Ti3PtC2 (P63/mmc), neutral Pt vacancy, 48-atom cell, from the pure elements by rev-vdW-DF2 (remark: doubtful: it includes the strain energy of another functional's geometry) -> defect formation energy 2.41 eV
rhombohedral ZnIn2MnO6 (R3, No. 146), Si atom occupying an In lattice site (site 1 of 2), 1 out of 8 by HSE06 -> theoretical widest band gap in the vicinity of the Fermi level 2.312 eV, theoretical energy of the lowest unoccupied state relative to the highest occupied state 0.000 eV, net spin magnetic moment per cell 13 μ_B, max. atomic spin moment m_s 3.342 μ_B
rhombohedral MgFeBi2O6 (R3, No. 146) by v2-sregTM -> DOS near E_F (about ±0.4 eV) 0.378 states/eV per atom, spin polarisation near the Fermi level 19.29 %, max. atomic spin moment m_s 3.244 μ_B
tetragonal In2Ga3P5(100) surface (I-4m2, No. 119), 5.9 Å thick layer by r2SCAN -> theoretical smallest direct gap 1.036 eV [expt.: Ga0.6In0.4P (alloy, F-43m): optical gap = 1.85 eV (continuous film 3-3.5 nm thick on GaP(111), made by In ion implantation and annealing, optical absorption edge extrapolation)]
orthorhombic Ba3Au3Ag2(010) surface (Cmcm, No. 63), 11.6 Å thick layer by HSE03 -> theoretical band gap 0.00 eV
HfTiFeIr (F-43m) by SCAN+rVV10 -> DOS near E_F (about ±0.4 eV) 0.461 states/eV per atom, spin polarisation near the Fermi level 40.25 %, max. atomic spin moment m_s 1.740 μ_B
tetragonal Ba4P2S (I4_1/amd, No. 141), neutral F interstitial, 28-atom cell, μ_i = μ_i(pure element) by r2SCAN -> defect formation energy -4.08 eV
monoclinic CsSnSb (C2/m, No. 12) by PET-MAD-S 1.6 (machine-learned potential) -> Voigt–Reuss–Hill shear modulus 7.52 GPa, Young's modulus (Voigt–Reuss–Hill average) 19.22 GPa, Poisson's ratio ν_H in the Hill approximation 0.278, longitudinal wave velocity of the polycrystalline aggregate 2.247 km/s, polycrystalline shear wave velocity 1.245 km/s, elastic Debye temperature θ_D 118.2 K
UPtAl (P-62m), neutral Pt vacancy (next to 6 Al and 3 U), 27-atom cell by MS-B86bl -> DOS near E_F (about ±0.4 eV) 1.680 states/eV per atom, spin polarisation near the Fermi level 60.07 %, net spin magnetic moment per cell 18.7 μ_B, max. atomic spin moment m_s 2.059 μ_B
RhZnSb (F-43m), (110) surface, 17.1 Å film by PBEsol -> theoretical band gap 0.00 eV
LaPdGaAl (R3m) by r2SCAN -> DOS near E_F (about ±0.2 eV) 0.597 states/eV per atom, average Fermi velocity 4.218 10⁵ m/s
orthorhombic MgZnS2(010) surface (Pnma, No. 62), 9.1 Å thick layer by r2SCAN -> electron affinity χ 3.14 eV